Q: What does r2SCAN + spin-orbit coupling give for electrons in CuPtGaO4 (Imma) (remark: The undoped crystal's own electrons and holes change the coefficient by 10 μV/K or more up to 10¹⁹ per cm³ at 600 K and up to 10²⁰ at 900 K, and the second set's often at heavier doping and lower temperature too. Those values hang on the gap, and on giving electrons and holes the same relaxation time. r2SCAN usually makes a gap too narrow. HSE06 gives these bands a gap of 1.43 eV)?
A: The max. power factor/τ (Seebeck magnitude ≥ 100 μV/K, T = 300 K) is 3.5 ×10¹⁰ W/(m K² s).

Q: What does r²SCAN give for lithium scandium pyrophosphate (#4) (at 300 K)?
A: The phonon frequency below which 50% of the heat is carried for a grain size of 100 nm is 69 cm-1 and the phonon frequency below which 90% of the heat is carried for a grain size of 100 nm is 238 cm-1.

Q: What does HSE06 + spin-orbit coupling give for electrons in Ca₂HfTiO₆ (#14)?
A: The 300 K Seebeck coefficient when doped to 1e+18 carriers per cubic centimeter is -549 μV K⁻¹, the 300 K Seebeck coefficient when doped to 1e+19 carriers per cubic centimeter is -357 μV K⁻¹, the 300 K Seebeck coefficient when doped to 1e+20 carriers per cubic centimeter is -204 μV K⁻¹ and the 300 K Seebeck coefficient when doped to 1e+21 carriers per cubic centimeter is -108 μV K⁻¹.

Q: What does r²SCAN give for BaPdF4 (I4/mcm)?
A: The root-mean-square displacement of Ba along one axis at 298 K is 0.111 Å, the root-mean-square displacement of Pd along one axis at 298 K is 0.103 Å and the root-mean-square displacement of F along one axis at 298 K is 0.145 Å.

Q: What does r²SCAN give for Pb₂Ge(SeO₃)₄ (#14) (at 300 K)?
A: The median heat-carrier MFP is 30 nm, the median group velocity vg of the heat carriers is 1.8 km s⁻¹ and the median relaxation time of heat-carrying phonons is 14 ps.

Q: What does r²SCAN give for SrCa₃Hf₄O₁₂ (#6) (remark: signs depend on the cell's orientation)?
A: The piezoelectric constant e31 is 0.03 C/m², the piezoelectric constant e32 is 0.07 C/m², the piezoelectric constant e33 is 0.04 C/m² and the piezoelectric constant e35 is -0.19 C/m².

Q: What does r2SCAN + spin-orbit coupling give for electrons in TiSnO₄ (#65)?
A: The 600 K Seebeck coefficient when doped to 1e+18 carriers per cubic centimeter is -552 μV K⁻¹, the 600 K Seebeck coefficient when doped to 1e+19 carriers per cubic centimeter is -355 μV K⁻¹, the 600 K Seebeck coefficient when doped to 1e+20 carriers per cubic centimeter is -173 μV K⁻¹ and the 600 K Seebeck coefficient when doped to 1e+21 carriers per cubic centimeter is -62 μV K⁻¹.

Q: What does r²SCAN give for the As 3d core level of monoclinic arsenic(III) selenide (#14) (reference: arsenic, in space group 166)?
A: The EB measured from E_VBM is 41.58 eV, the XPS binding energy shift is -0.12 eV, the core-level binding energy shift due to initial-state effects is -0.55 eV and the final-state screening contribution to the chemical shift is 0.43 eV.